First-principles data

Calculations on ZrMg4N4 (No. 2) with HSE06 hybrid DFT yield a calculated bandgap of 2.4 eV.
Calculations on a S interstitial (S_{i}) in MoHfC2 (No. 160) with r2SCAN meta-GGA yield a change in total magnetization of the cell upon insertion of one S atom of 0.00 Bohr magnetons.
With r2SCAN+rVV10, we obtain for a (010)-oriented W2Sc5C7 surface (No. 65) a surface energy γ of 2.2 J m-2.
Calculations on a (011)-oriented Ag2GeTeSe2 surface (No. 44) with r2SCAN+rVV10 (remark: perhaps lowered by a distortion) yield a surface energy γ of 0.4 J m-2.
Calculations on YMgCo2Ni2 (Imm2) with r2SCAN meta-GGA yield a largest atomic magnetic moment of 1.63 Bohr magnetons, a saturation magnetic polarisation Js of 0.46 T, an absolute spin polarisation at the Fermi level of 13 % and a FM stabilisation energy against the most favourable competing order of 35 meV per magnetic atom.
Calculations on a (100)-oriented Sn2AuPtBa surface (No. 129) with r2SCAN meta-GGA yield a work function of 3.7 eV.
Calculations on a (100)-oriented ZnAu3Pd4 surface (No. 139) with r2SCAN meta-GGA yield a r2SCAN E_ads(H2S, molecular) of -0.83 eV.
Calculations on a (010)-oriented Mn5Ge surface (No. 65) with RPBE (remark: relaxed again to a volume 9% smaller than its try's) yield a ΔE_H (RPBE) of -0.17 eV, a ΔE_Cl (RPBE) of -1.70 eV and a hydrogen adsorption energy minus chlorine adsorption energy calculated with the RPBE functional of 1.52 eV.
Calculations on Ga2Cu2Tb (No. 129) with r2SCAN meta-GGA yield a calculated density of 8.41 g/cc, a decomposition energy (negative if stable) of 4 meV atom⁻¹ and a Fermi-level density of states of 0.46 per eV per atom.
With r2SCAN meta-GGA, we obtain for a neutral Zn monovacancy (V_{Zn}) in Zn2Pd2Ba (No. 70) a ΔM_tot per vacancy of 0.00 Bohr magnetons.
Calculations on Au2Zr (No. 139) with r2SCAN meta-GGA yield an average volume per atom of 19 Å^3/atom.
With r2SCAN meta-GGA, we obtain for a (112)-oriented SnVIr2 surface (No. 139) (remark: on (112), O next to V, H to Ir and V) a dissociation barrier of adsorbed H2O (r2SCAN) of 0.58 eV and a transition-state (TS) energy for H2O splitting at the r2SCAN level of -0.169 eV.